DFT results

Q: What does r2SCAN give for Ag2Zn2Al3 (C2/m)?
A: The plasma frequency ω_p is 6.71 eV, the root-mean-square Fermi velocity is 10.4 ×10⁵ m/s, the resistivity–mean free path product (ρλ) is 12.1 ×10⁻¹⁶ Ω m², the min. plasma freq. is 5.27 eV, the Drude plasma energy (maximum over directions) is 7.34 eV and the resistivity scaling figure of merit ρλ for the best axis is 10.2 ×10⁻¹⁶ Ω m².

Q: What does r2SCAN give for LaRhN (P42/mmc)?
A: The plasma frequency ω_p is 3.98 eV, the root-mean-square Fermi velocity is 6.09 ×10⁵ m/s, the resistivity–mean free path product (ρλ) is 19.5 ×10⁻¹⁶ Ω m², the min. plasma freq. is 0.65 eV, the Drude plasma energy (maximum over directions) is 4.85 eV and the resistivity scaling figure of merit ρλ for the best axis is 13.2 ×10⁻¹⁶ Ω m².

Task: estimate the r2SCAN result for W2Mo3 (I4/mmm).
Answer: plasma frequency ω_p 7.45 eV, root-mean-square Fermi velocity 8.32 ×10⁵ m/s, resistivity–mean free path product (ρλ) 7.94 ×10⁻¹⁶ Ω m², min. plasma freq. 7.44 eV, Drude plasma energy (maximum over directions) 7.47 eV and resistivity scaling figure of merit ρλ for the best axis 7.78 ×10⁻¹⁶ Ω m²

Task: estimate the r²SCAN+rVV10 result for La3RuBi (P63/mmc).
Answer: plasma frequency ω_p 2.99 eV, root-mean-square Fermi velocity 3.49 ×10⁵ m/s, resistivity–mean free path product (ρλ) 21.2 ×10⁻¹⁶ Ω m², min. plasma freq. 2.64 eV, Drude plasma energy (maximum over directions) 3.58 eV and resistivity scaling figure of merit ρλ for the best axis 15.7 ×10⁻¹⁶ Ω m²

Task: estimate the r2SCAN result for BaRuIn3 (Pm-3m).
Answer: plasma frequency ω_p 2.54 eV, root-mean-square Fermi velocity 3.42 ×10⁵ m/s, resistivity–mean free path product (ρλ) 29.3 ×10⁻¹⁶ Ω m² and current spin polarisation P 16 %

Q: What does r2SCAN give for Ni3RhGe4 (Pm)?
A: The plasma frequency ω_p is 3.92 eV, the root-mean-square Fermi velocity is 5.47 ×10⁵ m/s, the resistivity–mean free path product (ρλ) is 18.5 ×10⁻¹⁶ Ω m², the min. plasma freq. is 2.83 eV, the Drude plasma energy (maximum over directions) is 4.55 eV and the resistivity scaling figure of merit ρλ for the best axis is 15.0 ×10⁻¹⁶ Ω m².

Task: estimate the r2SCAN result for Sc2Co3Ga4 (Fmmm).
Answer: plasma frequency ω_p 2.95 eV, root-mean-square Fermi velocity 3.61 ×10⁵ m/s, resistivity–mean free path product (ρλ) 22.6 ×10⁻¹⁶ Ω m², min. plasma freq. 2.17 eV, Drude plasma energy (maximum over directions) 3.68 eV and resistivity scaling figure of merit ρλ for the best axis 16.0 ×10⁻¹⁶ Ω m²

Task: estimate the r2SCAN result for Ni5Pd6Cu (Immm).
Answer: plasma frequency ω_p 5.53 eV, root-mean-square Fermi velocity 3.70 ×10⁵ m/s, resistivity–mean free path product (ρλ) 8.87 ×10⁻¹⁶ Ω m², min. plasma freq. 5.47 eV, Drude plasma energy (maximum over directions) 5.60 eV and resistivity scaling figure of merit ρλ for the best axis 8.40 ×10⁻¹⁶ Ω m²

Q: What does r2SCAN give for Sc2RuInC (P4/mmm)?
A: The plasma frequency ω_p is 4.54 eV, the root-mean-square Fermi velocity is 5.04 ×10⁵ m/s, the resistivity–mean free path product (ρλ) is 12.4 ×10⁻¹⁶ Ω m², the min. plasma freq. is 4.29 eV, the Drude plasma energy (maximum over directions) is 5.01 eV and the resistivity scaling figure of merit ρλ for the best axis is 10.1 ×10⁻¹⁶ Ω m².

Task: estimate the r2SCAN result for Nd2Tl (P63/mmc).
Answer: plasma frequency ω_p 2.62 eV, root-mean-square Fermi velocity 3.24 ×10⁵ m/s, resistivity–mean free path product (ρλ) 25.3 ×10⁻¹⁶ Ω m², min. plasma freq. 2.56 eV, Drude plasma energy (maximum over directions) 2.66 eV and resistivity scaling figure of merit ρλ for the best axis 25.1 ×10⁻¹⁶ Ω m²

Q: What does r2SCAN give for Sr8RhPt2 (C2/m)?
A: The plasma frequency ω_p is 1.88 eV, the root-mean-square Fermi velocity is 3.49 ×10⁵ m/s, the resistivity–mean free path product (ρλ) is 51.6 ×10⁻¹⁶ Ω m², the min. plasma freq. is 1.85 eV, the Drude plasma energy (maximum over directions) is 1.92 eV and the resistivity scaling figure of merit ρλ for the best axis is 50.0 ×10⁻¹⁶ Ω m².

Q: What does r2SCAN give for Y12Zn6Sn (Im-3)?
A: The plasma frequency ω_p is 1.42 eV, the root-mean-square Fermi velocity is 1.97 ×10⁵ m/s and the resistivity–mean free path product (ρλ) is 50.4 ×10⁻¹⁶ Ω m².

Q: What does r2SCAN give for Zr2Fe2Zn (Immm)?
A: The plasma frequency ω_p is 2.54 eV, the root-mean-square Fermi velocity is 2.20 ×10⁵ m/s, the resistivity–mean free path product (ρλ) is 19.1 ×10⁻¹⁶ Ω m², the min. plasma freq. is 2.34 eV, the Drude plasma energy (maximum over directions) is 2.90 eV and the resistivity scaling figure of merit ρλ for the best axis is 15.7 ×10⁻¹⁶ Ω m².

Task: estimate the r2SCAN result for Mo2FeB2 (Immm).
Answer: plasma frequency ω_p 3.31 eV, root-mean-square Fermi velocity 3.37 ×10⁵ m/s, resistivity–mean free path product (ρλ) 16.4 ×10⁻¹⁶ Ω m², min. plasma freq. 3.09 eV, Drude plasma energy (maximum over directions) 3.47 eV and resistivity scaling figure of merit ρλ for the best axis 14.9 ×10⁻¹⁶ Ω m²

Task: estimate the r²SCAN+rVV10 result for VTe2 (P-6m2).
Answer: plasma frequency ω_p 0.85 eV, root-mean-square Fermi velocity 1.89 ×10⁵ m/s, resistivity–mean free path product (ρλ) 139 ×10⁻¹⁶ Ω m², min. plasma freq. 0.73 eV, Drude plasma energy (maximum over directions) 1.05 eV and resistivity scaling figure of merit ρλ for the best axis 119 ×10⁻¹⁶ Ω m²

Task: estimate the r2SCAN result for Mg2Rh (P-62m).
Answer: plasma frequency ω_p 5.42 eV, root-mean-square Fermi velocity 7.73 ×10⁵ m/s, resistivity–mean free path product (ρλ) 13.7 ×10⁻¹⁶ Ω m², min. plasma freq. 4.43 eV, Drude plasma energy (maximum over directions) 5.85 eV and resistivity scaling figure of merit ρλ for the best axis 12.4 ×10⁻¹⁶ Ω m²